According to SevenNet-l3i5 (machine-learned potential), BaPd2Al (Pmmn, #59) has a formation energy per atom of -0.73 eV/atom. At the r²SCAN+rVV10 level, tin sesquioxide (R-3, #148) shows a formation energy per atom of -1.70 eV/atom. According to PBEsol, Cs2AgCoI2Cl4 (C2/m) has a formation energy per atom of -1.09 eV/atom. At the PBEsol+D3 level, Cs4CdHgTe4 (I222) (remark: doubtful: it includes the strain energy of another functional's geometry) shows a formation energy per atom of -0.92 eV/atom. According to HSE06, TaPt2Ni (Pmmn, #59) (remark: doubtful: it includes the strain energy of another functional's geometry) has a formation energy per atom of -0.77 eV/atom. At the MACE-MPA-0 (machine-learned potential) level, Ti4PdS8 (I-4m2, #119) shows a formation energy per atom of -1.18 eV/atom. According to HSE06, Ni2VP3 (Pmc21, #26) (remark: doubtful: it includes the strain energy of another functional's geometry) has a formation energy per atom of -0.64 eV/atom. According to MACE-MPA-0 (machine-learned potential), Nb4Se3S5 (Cm, #8) (remark: doubtful: it includes the strain energy of another functional's geometry) has a formation energy per atom of -0.92 eV/atom. At the PET-MAD-S 1.6+D3(BJ) (machine-learned potential) level, KRbGeI4 (Cmcm, #63) shows a formation energy per atom of -1.30 eV/atom. According to PBEsol, Cu2AlGaO4 (Imm2, #44) has a formation energy per atom of -1.77 eV/atom. According to MS1, HfZr3Se12 (Cm) (remark: doubtful: it includes the strain energy of another functional's geometry) has a formation energy per atom of -1.10 eV/atom. According to PBEsol, Ti2Ru6C (Fm-3m) has a formation energy per atom of -0.28 eV/atom. According to rVV10, AgIn5Se8 (P-42m) (remark: doubtful: it includes the strain energy of another functional's geometry) has a formation energy per atom of -0.45 eV/atom. According to LDA, Rh3Co7 (Amm2, #38) (remark: doubtful: it includes the strain energy of another functional's geometry) has a formation energy per atom of 0.09 eV/atom. According to r2SCAN, TaTiCoRu5 (Pm, #6) has a formation energy per atom of -0.14 eV/atom. According to PET-OMat-S (machine-learned potential), Sr3CaPt2Pd (R3m) has a formation energy per atom of -0.68 eV/atom.